Computed values

Formula; System; Method; Remark; Result
gas-phase ion-pair formation e⁻ + SnH2(CF3) → SnH2⁺ (as loosely held pieces) + CF3⁻ + e⁻; -; PBE0-D3(BJ)//ωB97X-D3(BJ); not checked against measurements; thermochemical threshold at 0 K 7.87 eV
adsorbed SiF on Co/Si-terminated CoSi2(110); -; rev-vdW-DF2; -; "Bader net charge Q_ads 0.07 e; adsorption-induced work function change at a coverage of one adsorbate per 1.21 nm² 0.12 eV; highest adsorbate normal-mode frequency (harmonic approximation) 819 cm⁻¹"
Al-terminated γ-TiAl(110) with one Ti atom replaced by C at a depth of 1.3 Å; hkl relative to the 4-atom cell axes, relaxed C position is off-site; rev-vdW-DF2; metastable, as a structure with a displaced host atom lies lower; "height of C relative to the top atomic plane of the clean surface -2.57 Å; Δr(C) relative to the lattice site 1.86 Å; shortest d(C–Ti) 2.00 Å; shortest d(C–Al) 2.03 Å; net Bader charge of C -2.28 e; greatest distance moved by a host atom 0.65 Å"
(2×1) Si(100) with one fluorine atom chemisorbed on each atom of the surface dimers; "etch step (*Si)2(*SiF)SiF + HF(g) → (*Si)2SiF2 + *SiHF (HF breaking the Si-Si dimer bond; biaxially strained by +2%), cell area 1.23 nm²"; HSE06-D3(BJ)//r2SCAN+rVV10 with a ωB97M-V cluster correction; not checked against measurements; "adsorption energy E_ads before reaction (negative = exothermic) -0.26 eV; ΔE (separated reactants → product) -1.74 eV"
gaseous SnMe(OMe)2; name: dimethoxo(methyl)tin; binary-encounter-Bethe (BEB) theory on Hartree-Fock orbitals with an ωB97M-V threshold; not checked against measurements; "peak electron-impact TICS 15.1 Å²; electron energy at which the ionization cross section peaks 78 eV"
decomposition of adsorbed SiH2OCH(CH2N(CH3)2)(CH3) to adsorbed SiHOCH(CH2N(CH3)2)(CH3) and adsorbed H over Cu(111); -; RPBE//rev-vdW-DF2; -; forward activation barrier from the adsorbed reactant 0.17 eV
methylated a-SiO2 representing SiOCH, with surface densities of 2.8 nm⁻² for Si-CH3 and 1.4 nm⁻² for OH; "reaction MeSO3H → O3SMe* + H* (by O-H scission, opening one of the surface's Si-O bonds; MeSO3H = methanesulfonic acid), at a gas pressure of 10 Pa, in a 1.45 nm² simulation cell"; transition-state theory on rev-vdW-DF2//r2SCAN+rVV10; "this method missed its lab check on sticking probabilities; one patch of a glass that a learned potential made; the product can fall back, so it assumes a further step that takes 1 s; the slab may have a lower form; with estimated vibrations"; "lg(r_net / s⁻¹) per site, competing pathways excluded, T = 150 °C -20.3; lg(r_net / s⁻¹) per site, competing pathways excluded, T = 250 °C -19.2; lg(r_net / s⁻¹) per site, competing pathways excluded, T = 350 °C -18.4; lg(r_net / s⁻¹) per site, competing pathways excluded, T = 450 °C -17.8"
cluster of 4 Rh atoms on a single layer of 1T-PtSe2; most stable configuration found, no reaction with the surface; rev-vdW-DF2; "the same calculation in r2SCAN+rVV10 missed its lab check; rests on an intact structure that is metastable against reacting with the surface"; "energy per atom to break the cluster up completely into isolated adatoms on the surface 0.63 eV; energy to remove one atom from the cluster as an isolated adatom 1.22 eV; E_f/atom, referenced to the bulk metal 2.10 eV; energy released per atom on forming the adsorbed cluster from free gas-phase atoms (positive if exothermic) 4.01 eV"
3-atom tin cluster supported on bare β-Mo2N(001); most stable configuration found, no reaction with the surface; RPBE; the same calculation in r2SCAN+rVV10 missed its lab check; "energy per atom to break the cluster up completely into isolated adatoms on the surface -0.12 eV; energy to remove one atom from the cluster as an isolated adatom 0.18 eV; energy released per atom on forming the adsorbed cluster from free gas-phase atoms (positive if exothermic) 3.40 eV"
reaction RuOF4(g) + 3 CH3OH(g) → Ru(s) + 2 CF2O(g) + CO2(g) + 6 H2(g); -; rev-vdW-DF2; this method missed its lab check, putting depositions too far uphill; "electronic energy of reaction -0.74 eV; Gibbs free energy change at 200 °C for gaseous reactants and products each at 1 bar -4.53 eV; Gibbs free energy change at 300 °C for gaseous reactants and products each at 1 bar -5.08 eV; Gibbs free energy change at 400 °C for gaseous reactants and products each at 1 bar -5.65 eV"
clean Mo(110); Ti atom (bonded to 4 Cl, and to 2 Mo of the surface) of intact adsorbed TiCl4, adsorbed at an areal density of 0.89/nm²; r2SCAN ΔSCF on r2SCAN+rVV10 geometries; "its lab check passed, but had no case like this; partly dissociated, with a bond stretched by over 18%; its calibration, in a metal, may not carry over; at best metastable, as a reacted form is lower; less sure for a transition metal in a compound"; binding energy of the Ti 2p3/2 photoemission line (zero at the Fermi level, calibrated using one measured line) 454.14 eV
reaction C2H6* → C2H5* + H* on Si-terminated ZrSi2(021) (axes c < a < b); -; harmonic transition-state theory on r2SCAN+rVV10//rev-vdW-DF2; "the same calculation in rev-vdW-DF2 missed its lab check on barriers; the barrier may be too low, as DFT didn't follow the whole path"; "log₁₀ of the forward rate constant k_f (s⁻¹) at 200 °C -1.1; log₁₀ of the forward rate constant k_f (s⁻¹) at 300 °C 1.0; log₁₀ of the forward rate constant k_f (s⁻¹) at 400 °C 2.4; log10 of the site-normalized backward rate constant in s⁻¹ at unit coverages, 300 °C -6.0; log10 of the reactive uptake coefficient per gas-surface collision at T = 300 °C -11.2"
In-Zn-O in the amorphous phase (In:Zn at. ratio 1:1); "Zn atom (bonded to 4 O; 3.93 Å from the defect) at an O vacancy (charge 0; the missing O was bonded to 3 In; nearest metals In at 1.8 Å, In at 1.9 Å, In at 2.7 Å, Zn at 3.0 Å and Zn at 3.3 Å)"; r²SCAN; "not checked against measurements; a learned potential made the glass; with the core hole its sign may differ"; "initial-state Zn 1s core-level shift (CLS) from the mean Zn binding energy in the defect-free film 0.02 eV; initial-state ΔBE(Zn 1s) vs. the same atom without the defect 0.09 eV"
isolated neutral Si–Sc atom pair; lowest state found, referenced to the free atoms; scalar-relativistic PBE0; not checked against measurements; "pair potential V(r) at r = 0.45 Å 908.7 eV; pair potential V(r) at r = 0.5 Å 675.3 eV; pair potential V(r) at r = 0.6 Å 403.2 eV; pair potential V(r) at r = 0.7 Å 262.6 eV; pair potential V(r) at r = 0.8 Å 177.9 eV; pair potential V(r) at r = 0.9 Å 117.4 eV"
amorphous HfO2 with 6.7×10¹⁴ OH/cm²; "reaction O-H* + HfCpCl3 → O-HfCl3* + CpH (HfCpCl3 = trichloro(cyclopentadienyl)hafnium) at a full inhibitor layer of bis(dimethylamino)dimethylsilane (bound by SiMe2(NMe2)2 + H* → SiC4H12N* + C2H7N; 1.7 per nm²), less one molecule per cell,, at a gas pressure of 10 Pa, in a 1.19 nm² simulation cell"; transition-state theory on HSE06-D3(BJ)//r2SCAN+rVV10; "not checked against measurements; a higher saddle may lie on the way; an unconfirmed saddle; one patch of a glass that a learned potential made; other bonds change too; with estimated vibrations"; "Arrhenius activation energy at 250 °C, relative to the adsorbed state 0.56 eV; decadic logarithm of the rate coefficient in s⁻¹ for reaction out of the adsorbed state at 250 °C 7.7; base-10 logarithm of the reactive sticking coefficient, 250 °C 0.0"
reaction of gaseous NbCl5 with 9/2 SiH3CH3(g) to give solid NbSi2, 5/2 SiCl2(g), 27/4 H2(g) and 9/2 CH3(g); -; CCSD(T) with measured sublimation enthalpies and rev-vdW-DF2's formation energy of the solid; -; heat of reaction at 298 K (ΔH) 9.55 eV